c-[C(C(C)(CH2))CHCHC(CO)CHCH] adsorbed on Ru(10-11)
functional: rev-vdW-DF2
shortest bond from adsorbate C to surface Ru: 2.03 Å
shortest bond from adsorbate O to surface Ru: 2.13 Å
longest C-C bond length within the adsorbate: 1.48 Å
C-O bond length within the adsorbate: 1.36 Å